Computed values

- amorphous oxide of In and Zn in the atomic ratio 1:3, Zn atom (bonded to 4 O; 3.24 Å from the defect) at interstitial H (charge -1; as H on metal; nearest metals Zn at 1.7 Å, Zn at 1.7 Å, Zn at 2.5 Å, Zn at 2.7 Å and Zn at 2.8 Å): LAK on r²SCAN geometries (remark: such values missed their lab check; a learned potential made the glass; usually not the lowest form at this charge) C_Q(⁶⁷Zn) 25.6 MHz
- wurtzite GaN with 16.7% Sc on the cation sublattice, (0001) epitaxial film, +3% biaxial strain, alloy modeled by one Ga40Sc8N48 SQS: LDA (remark: not checked against measurements) basal-plane static dielectric constant at fixed strain 11.22, low-frequency dielectric constant for E ∥ c, clamped cell 13.34
- NH3/θ-TaN(0001) with a full monolayer of NH on the next-layer N positions, molecular adsorption, coverage 1.12 nm⁻²: r²SCAN+rVV10 (remark: an idealized termination) shortest N-H···N hydrogen bond length, from surface H to acceptor N 2.36 Å, maximum change in N–H bond length upon adsorption 0.003 Å
- bare (100) face of TiN, Cl atom (in Cl2HSi; bonded to Si, and to Ti of the surface; one of 2 alike) of reacted SiHCl3 (split into Cl2HSi (on Ti) and Cl (on Ti)), adsorbed at an areal density of 0.86/nm²: PBEsol ΔSCF on r²SCAN+rVV10 geometries (remark: not checked against measurements; other products may be lower) Cl 2p3/2 binding energy plus the adsorbate-free surface's work function minus the 2p3/2 binding energy of Cl bonded to Si in gaseous SiHCl3 -3.97 eV
- HfO2 in the tetragonal P42/nmc phase with 12.5% aluminum and 12.5% tantalum substitution on the cation sublattice, zero stress, one Hf24Al4Ta4O64 special quasirandom structure (SQS): LDA (remark: not checked against measurements; the tetragonal cell is distorted, and is tetragonal only on average) mean high-frequency relative permittivity 5.05
- cubic scandium trialuminide in Pm-3m, freestanding 0.47 nm thick membrane with (111) surface orientation, made, 2-atomic-layer-thick film: r²SCAN density of states at the Fermi level 0.986 states/(eV atom)
- reaction TaCp(CO)2* → Ta(CO)2* + (Cp)* on Al-terminated Al3Ta(110): harmonic transition-state theory on optB88-vdW//rev-vdW-DF2 (remark: the same calculation in rev-vdW-DF2 missed its lab check on barriers; a much lower path may exist; DFT didn't follow the whole path) log10 of the forward rate constant in s⁻¹ at 200 °C -4.2, log10 of the forward rate constant in s⁻¹ at 300 °C -0.8, log10 of the forward rate constant in s⁻¹ at 400 °C 1.5, common logarithm of the rate constant of the back reaction in s⁻¹ per site, at 300 °C and unit coverages 6.3
- the gas-phase dissociation HiPr-amd → CH3CHNHC(CH3)NCH(CH3)2 + CH3, parent molecule: N,N'-diisopropylacetamidine: PBE0-D3(BJ)//ωB97X-D3(BJ) (remark: not checked against measurements) ΔE_diss(0 K) 3.32 eV
- NH4⁺-assisted cleavage by F⁻ of the Si–O bond in a SiF3-OSi(OH)3 cluster representing SiO2 in water, 3 extra explicit H2O, [preassociated etchant] = 1 M, associative mechanism: PBE0-D3(BJ)/SMD//B3LYP-D4 (remark: this method missed its lab check; in ωB97M-V/SMD it lies below a neighboring minimum, so is no barrier from that side) G(TS3, 2 H transfers) − ΣG(isolated reactants) at 25 °C 2.3 kJ mol⁻¹, G_rel of the 4th TS (H transfer, 25 °C, zero at separated reactants) 3.1 kJ mol⁻¹
- cubic tantalum carbide in Fm-3m, Ta diffusion via vacancies, diffusion of a constituent element: RPBE on r²SCAN geometries (remark: not checked against measurements; activation energies built on it missed their lab check) activation energy for migration in three dimensions 5.27 eV
- Pca2₁ HfO2 with La on 3.12% and Nb on 3.12% of the cation sites, zero stress, one Hf30LaNbO64 special quasirandom structure (SQS): HSE06 on r²SCAN+rVV10 geometries (remark: not checked against measurements) computed band gap (counting any defect levels) 4.59 eV
- single Ir adatom at a close-packed step of fcc Co(100): r²SCAN+rVV10 (remark: this method missed its lab check on barriers; the adatom is metastable, as it's lower once it enters or rearranges the surface) terrace hopping barrier, upper terrace 1.074 eV, activation energy for adatom hopping along the foot of the step 0.499 eV, downhill hopping barrier across the step, from the upper edge 1.479 eV, Ehrlich–Schwöbel barrier via hopping (saddle-point energy at the step minus that on the terrace) 0.370 eV, E_ex for descent of the step (from the upper edge) 0.721 eV, additional step-edge barrier for exchange descent, taken as descent saddle energy minus terrace saddle energy -0.388 eV